Calculated properties

Q: What does DFT (r2SCAN) give for cubic PrNi4Cd (F-43m, No. 216)?
A: The energy of formation is -0.22 eV per atom.

Task: estimate the revTPSS result for KTa8C8 (I4/mmm).
Answer: energy of formation -0.55 eV per atom

Q: What does DFT (r2SCAN) give for triclinic Zn2Sn3Ta2O13 (P-1, No. 2)?
A: The energy of formation is -2.21 eV per atom.

Task: estimate the DFT (r2SCAN) result for orthorhombic Pt5Cu (Cmmm, No. 65).
Answer: energy of formation -0.10 eV per atom

Task: estimate the r²SCAN+rVV10 result for Ta3SbSe6 (P6322).
Answer: energy of formation -0.75 eV per atom

Task: estimate the DFT (r2SCAN) result for triclinic Ta3ReSb12O32 (P1, No. 1).
Answer: energy of formation -1.84 eV per atom

Task: estimate the hybrid DFT (HSE06) result for monoclinic SrGeSi5N8 (Cm, No. 8).
Answer: energy of formation -1.07 eV per atom

Q: What does DFT (r2SCAN) give for orthorhombic Sm4RhSn4 (Pnma, No. 62)?
A: The energy of formation is -0.82 eV per atom.

Task: estimate the r²SCAN+U result for rhombohedral magnesium hafnate (R3c, No. 161).
Answer: energy of formation -3.53 eV per atom

Q: What does DFT (r2SCAN) give for hexagonal Ba2RuGe3 (P-62m, No. 189)?
A: The energy of formation is -0.37 eV per atom.

Task: estimate the DFT (r2SCAN) result for monoclinic La2YThN4 (P2/c, No. 13).
Answer: energy of formation -1.71 eV per atom

Q: What does DFT (r2SCAN) give for rock-salt NaF (Fm-3m)?
A: The energy of formation is -2.98 eV per atom.
In the lab, it shows a formation enthalpy of -576.5 kJ/mol (rocksalt, 298 K).

Task: estimate the DFT (r2SCAN) result for hexagonal ScTaN2 (P63/mmc, No. 194).
Answer: energy of formation -1.87 eV per atom

Task: estimate the r²SCAN+rVV10 result for tetragonal La23CmCu24Bi32 (I-4, No. 82).
Answer: energy of formation -0.77 eV per atom

Q: What does DFT (r2SCAN) give for monoclinic Hf2Ti7VN10 (Pm, No. 6)?
A: The energy of formation is -1.85 eV per atom.

Q: What does r²SCAN0 give for monoclinic LiSr15(O2)16 (Cm, No. 8)?
A: The energy of formation is -1.97 eV per atom.